DFT results

At the r²SCAN level, N on C's site next to S on C's site in 4H-SiC (P63mc) (4H polytype, charge +1, on the C site with 4 Si at 1.88 to 1.90 Å and the C site with 4 Si at 1.89 Å, atom: S with 4 Si at 2.16 to 2.48 Å, part of the defect) shows a Bader charge of S (ground state) of -1.53 e.
According to RPBE//rev-vdW-DF2, NO adsorbed on Mo(110) precovered with 2.7 CH2CHCH2 per nm² (1.12 nm² cell) (remark: the same calculation in rev-vdW-DF2 missed its lab check on clean surfaces) has an adsorption energy (negative if bound) of -2.90 eV and a change in adsorption energy from the clean surface (positive if weaker) of 0.07 eV.
According to RPBE, a Ga dangling bond (backed by three N) near the interface of SiO2 on the polar faces of GaN (0.7 Å into the GaN from interface 1, the Ga face, (0001), of GaN against SiO2, total charge 0, reaction: Ga-H + HF → Ga-F + H2) (remark: one path at one site in one model; an end point may not be fully relaxed; not checked against measurements) has a reaction energy from separated reactants to separated products of -0.49 eV.
According to RPBE-D3//r2SCAN+rVV10, SiH2(NEt2)2 adsorbed on hydroxylated bixbyite In2O3(111), with 3.4 bridging OH per nm² (coverage 0.56 per nm², intact) (remark: not checked against measurements; at best metastable, as a reacted form is lower in r2SCAN+rVV10; a bond of the surface opens) has an adsorption energy (negative if bound) of -1.05 eV.
At the HSE06-D3(BJ)//r2SCAN+rVV10 level, the reaction O-AlMeCl* + NH2 → O-AlCl(CH2)* + NH3 (hydrogen abstraction by a radical; following O-H* + AlMe2Cl → O-AlMeCl* + CH4; the grafted Al is bonded to one O and one OH of the surface) on (101) surface of α-cristobalite SiO2 with 4.9 Q³ silanols per nm² (1.63 nm² cell) (remark: not checked against measurements; a lower path may exist; depends by tenths of an eV on whether the radical is hydrogen-bonded; depends on whether the radical takes a hydrogen bond) shows an activation barrier (from the adsorbed state) of 0.34 eV, a transition-state energy (relative to the separated reactants) of 0.22 eV and a reverse barrier (from the adsorbed products) of 0.66 eV.
At the PW6B95-D3(BJ)//ωB97X-D3(BJ) level, the gas-phase oxidative addition RhCp + Cl2 → RhCpCl2 (remark: the same calculation in ωB97M-V missed its lab check on transition metals' reaction enthalpies) shows a reaction enthalpy at 298 K of -424.2 kJ/mol.
At the LC-ωPBE-D3(BJ)/SMD//B3LYP-D4 level, the cleavage of the Sn–O bond by aqueous F⁻ in the SnF3-OSn(OH)3 cluster model of SnO2 (3 further explicit waters, etchant at 1 mol/L, a path on which the metal first binds the new group) (remark: this method missed its lab check; the change with temperature is unreliable; rough, as its top isn't a saddle; the metal has fewer neighbors than in many solids, so may react far more easily than its film; the metal may hold too few waters; ωB97M-V's barriers on metals are below measured ones; forms with a further bridge, which can be much lower, were left out) shows a log10 of the Eyring rate per bond in s⁻¹ (80 °C, 1 mol/L of etchant) of 0.9.
At the HSE06 on r2SCAN geometries level, an O atom (bonded to 3 In and 1 Zn; 3.36 Å from the defect) at an O vacancy holding one H (charge -1; as H on metal; the missing O was bonded to 2 In and 2 Zn; nearest metals Zn at 1.9 Å, In at 2.2 Å, In at 2.3 Å, Zn at 2.3 Å and Zn at 3.0 Å) in amorphous multicomponent oxide with In, Ga and Zn cations in a mole ratio of 3:1:1 (remark: such values missed their lab check; a learned potential made the glass; it may ionize in a larger cell; metals trap two of the electrons, and in HSE06 such forms are almost never as stable as charge +1) shows a quadrupole coupling C_Q of ¹⁷O of 2.07 MHz.
At the DD-PBE0 on HSE06 geometries level, an Os(Sn) center in cassiterite (tin dioxide) (charge +3, spin 1/2, about D2h symmetry, nucleus: Sn with 6 O at 2.03 to 2.23 Å, 3.8 Å from the atom with the most spin, mean of 4 alike) shows a net spin on the atom (in its Voronoi cell) of 0.002 electrons.
At the RPBE on r2SCAN geometries level, vacancy-assisted Zr migration in Ni2Al3 (P-3m1) (on Ni's site, paired with a vacancy of Ni) (remark: the same calculation in r2SCAN missed its lab check; an upper bound) shows an activation energy of diffusion at a fixed vacancy concentration of 1.73 eV.
According to TASK, Si-site P complexed with H in the vicinity of the interface between SiO2 and basal-plane 4H-SiC (0.8 Å into the 4H-SiC from interface 1, the Si face, (0001), of 4H-SiC against SiO2) (remark: one site in one model; the same calculation in HSE06 missed its lab check) has a transition level above valence band of 4H-SiC (+2/+1) of 0.45 eV.
According to HSE, a Rh(Ti) center in rutile titanium dioxide (remark: this charge state isn't settled) has a distance from the Rh atom to its nearest neighbour, O (charge +1) of 1.91 Å, a displacement of the Rh atom from the lattice site (charge +1) of 0.01 Å, a distance from the Rh atom to its nearest neighbour, O (charge 0) of 1.95 Å, a displacement of the Rh atom from the lattice site (charge 0) of 0.00 Å, a distance from the Rh atom to its nearest neighbour, O (charge -1) of 2.01 Å and a displacement of the Rh atom from the lattice site (charge -1) of 0.00 Å.